Relaxed structures from a DFT study of the recoil ejection of F from the surface of initially bare α-Al2O3(0001), then modified (added HF: 0.7 per nm²)

They can include metastable forms, forms that only their symmetry keeps from distorting, and reference structures, such as a clean host or a free molecule. Many lattices were held, and may come from another functional. Learned potentials proposed many of the starting structures, and made any amorphous part.

A slab (56 Al, 1 F, 1 H and 84 O atoms), relaxed in r2SCAN with the first 35 atoms held:
142
Lattice="12.5758 0 0 -6.2879 10.891 0 0 0 23" pbc="T T F"
Al 0.001 0 2
Al 8.085 1.556 2
Al 3.594 3.112 2
Al -0.897 4.668 2
Al 7.187 6.224 2
Al 2.696 7.78 2
Al -1.796 9.335 2
O 11.002 0.59 2.137
O 1.299 1.069 2.137
O 3.871 1.453 2.137
O 6.511 2.146 2.137
O 9.383 2.625 2.137
O -0.621 3.009 2.137
O 2.019 3.702 2.137
O 4.892 4.181 2.137
O 7.464 4.565 2.137
O -2.472 5.258 2.137
O 0.401 5.737 2.137
O 2.972 6.121 2.137
O 5.612 6.814 2.137
O -4.091 7.293 2.137
O -1.519 7.677 2.137
O 1.121 8.369 2.137
O 3.994 8.848 2.137
O 6.565 9.233 2.137
O -3.37 9.925 2.137
O -0.498 10.404 2.137
O 2.074 10.789 2.137
Al 5.391 1.038 3.002
Al 0.899 2.594 3.002
Al 8.984 4.149 3.002
Al 4.492 5.705 3.002
Al 0.001 7.261 3.002
Al -4.491 8.817 3.002
Al 3.594 10.373 3.002
Al 2.698 0.52 3.279
Al 10.78 2.078 3.28
Al 6.287 3.632 3.281
Al 1.798 5.184 3.281
Al -2.694 6.741 3.279
Al 5.392 8.294 3.277
Al 0.896 9.855 3.28
O 4.282 0.059 4.28
O 6.803 0.556 4.29
O 9.591 0.931 4.287
O -0.223 1.614 4.288
O 2.297 2.115 4.281
O 5.104 2.481 4.274
O 7.868 3.177 4.278
O 10.383 3.673 4.28
O 0.606 4.043 4.281
O 3.373 4.734 4.283
O 5.891 5.232 4.277
O 8.696 5.605 4.279
O -1.113 6.285 4.282
O 1.399 6.779 4.279
O 4.201 7.163 4.281
O 6.975 7.846 4.275
O -3.085 8.341 4.28
O -0.284 8.711 4.28
O 2.484 9.395 4.285
O 4.995 9.899 4.288
O -4.773 10.271 4.276
Al 0.015 0.002 5.176
Al 8.084 1.572 5.184
Al 3.596 3.109 5.175
Al -0.901 4.667 5.18
Al 7.184 6.227 5.174
Al 2.687 7.765 5.163
Al -1.789 9.335 5.179
Al 3.592 10.371 5.549
Al 5.39 1.037 5.588
Al 0.897 2.599 5.59
Al 8.976 4.159 5.587
Al 4.489 5.692 5.614
Al -0.007 7.253 5.588
Al -4.472 8.815 5.574
O 4.704 4.056 6.442
O 8.407 0.079 6.52
O 11.143 0.456 6.518
O 1.1 0.972 6.48
O 3.877 1.651 6.476
O 6.689 2.027 6.48
O 9.19 2.537 6.471
O -0.619 3.216 6.482
O 2.188 3.591 6.475
O 7.462 4.781 6.469
O -2.302 5.151 6.477
O 0.219 5.641 6.486
O 2.99 6.355 6.494
O 5.784 6.722 6.453
O 8.292 7.206 6.48
O -1.514 7.884 6.479
O 1.292 8.255 6.469
O 3.818 8.755 6.5
O 6.588 9.451 6.453
O -3.195 9.815 6.479
O -0.679 10.305 6.48
Al 5.441 8.305 7.371
Al 2.696 0.523 7.479
Al 10.768 2.102 7.493
Al 6.26 3.655 7.479
Al 1.821 5.178 7.504
Al -2.71 6.741 7.478
Al 0.886 9.844 7.493
Al 2.659 7.755 7.73
Al 0 0 7.774
Al 8.066 1.584 7.772
Al 3.594 3.131 7.751
Al -0.896 4.677 7.759
Al 7.143 6.209 7.763
Al -1.802 9.332 7.759
Al 3.575 10.404 8.465
O 6.958 0.448 8.622
O 9.595 1.174 8.619
O -0.402 1.525 8.628
O 2.469 2.006 8.615
O 5.105 2.694 8.626
O 7.669 3.104 8.625
O -2.03 3.582 8.626
O 0.618 4.251 8.631
O 3.22 4.655 8.594
O 6.005 5.124 8.578
O 8.68 5.817 8.623
O -1.31 6.194 8.629
O 1.567 6.671 8.635
O 6.758 7.757 8.605
O -2.923 8.226 8.626
O -0.281 8.911 8.628
O 2.314 9.276 8.612
O 5.14 9.734 8.589
O -4.774 10.462 8.624
O -2.198 10.856 8.626
O 4.216 7.297 8.707
Al 5.383 1.039 8.789
Al 0.898 2.595 8.795
Al 8.97 4.164 8.803
Al -0.01 7.254 8.802
Al -4.499 8.803 8.777
Al 4.505 5.547 9.312
H 4.373 7.88 9.47
F 4.509 5.792 10.958
